Simulation summary

[DFT (PBEsol)] RuPdSi4(11-20) surface in R-3m, 6.0 Å film: surface energy γ = 1.4 J/m²
[PW91] cobalt metal(111) surface in Fm-3m, 8.1 Å film (remark: doubtful: it includes the strain energy of another functional's geometry): surface energy γ = 2.0 J/m² [observed: Co (Fm-3m): mean surface energy = 2.282 J/m² (high temperature, near melting point)]
[DFT-LDA] In3Al2P4As in R3m, (11-20) surface, 8.1 Å film: surface energy γ = 0.8 J/m²
[PET-OMat-S (machine-learned potential)] iron platinum(11-20) surface in R-3m, 8.1 Å film: surface energy γ = 2.1 J/m²
[DFT (PBEsol)] HfNbCN(11-20) surface in R3m, 9.6 Å film (remark: doubtful: it includes the strain energy of another functional's geometry): surface energy γ = 3.2 J/m²
[PBE+D3(BJ)] rutile tin(IV) oxide(100) surface, 12.1 Å film: surface energy γ = 1.4 J/m²
[r2SCAN meta-GGA] zabuyelite (dilithium carbonate), (001) face, 8.4 Å film (remark: doubtful: it includes the strain energy of another functional's geometry): surface energy γ = 0.3 J/m²
[DFT (PBE)] β-gallium mononitride(110) surface, 20.7 Å film (remark: doubtful: it includes the strain energy of another functional's geometry): surface energy γ = 1.8 J/m²
[DFT (PBE)] alpha-cristobalite silicon(IV) oxide(001) surface in P4_12_12, 12.4 Å film: surface energy γ = 1.9 J/m² [observed: SiO2 (amorphous): mean surface energy = 0.259 J/m² (296 K, heat of solution)]
[r2SCAN meta-GGA] Li2PtSb(110) surface in F-43m, 9.0 Å film: surface energy γ = 0.7 J/m²
[DFT (PBE)] SnGe2Se3(11-20) surface in P3m1, 6.0 Å film (remark: doubtful: it includes the strain energy of another functional's geometry): surface energy γ = 0.3 J/m²
[MACE-MPA-0 (machine-learned potential)] NiAg2Cu2Al5(010) surface in Cm, 6.1 Å film: surface energy γ = 1.1 J/m²
[EAM (force field)] CuAu2(001) surface in C2/c, 9.1 Å film: surface energy γ = 1.3 J/m²
[DFT (PBE)] AlCu(10-10) surface in R-3m, 4.8 Å film (remark: doubtful: it includes the strain energy of another functional's geometry): surface energy γ = 1.0 J/m²
[rSCAN] zincblende gallium monophosphide(110) surface, 7.7 Å film: surface energy γ = 0.9 J/m² [observed: surface energy = 1.5 J/m² (single crystal, (110) face, indentation bend fracture)]
[DFT (PBEsol)] AgCuSn in I4/mmm, (001) surface, 6.3 Å film: surface energy γ = 0.6 J/m²
[RPBE] face-centered cubic gold(001) surface, 6.1 Å film (remark: doubtful: it includes the strain energy of another functional's geometry): surface energy γ = 0.6 J/m² [observed: Au (Fm-3m): mean surface energy = 1.37 J/m²]
[r²SCAN+D3(BJ)] bismuth oxysulphide(101) surface in I4/mmm, 10.9 Å film (remark: doubtful: it includes the strain energy of another functional's geometry): surface energy γ = 0.6 J/m²
[r2SCAN meta-GGA] Hf2N2O(001) surface in C2/c, 4.8 Å film: surface energy γ = 2.3 J/m²
[DFT (PBE)] vanadium metal(110) surface in Im-3m, 8.5 Å film: surface energy γ = 2.4 J/m² [observed: V (bcc, Im-3m): mean surface energy = 2.5 J/m²]
[PET-OMAD-S (machine-learned potential)] GeC5Si2(010) surface in Cm, 7.5 Å film: surface energy γ = 2.3 J/m²
[DFT (PBE)] B1 zinc monoxide(110) surface, 9.2 Å film: surface energy γ = 1.4 J/m²
[SevenNet-l3i5 (machine-learned potential)] NaCoOTe(11-20) surface in R3m, 6.5 Å film (remark: doubtful: the cells may differ in a second way, such as a distortion that only some of them made, so their differences needn't come from the stated change): surface energy γ = -0.1 J/m²
[DFT (PBEsol)] CoPt in C2/m, (001) surface, 17.7 Å film: surface energy γ = 2.4 J/m²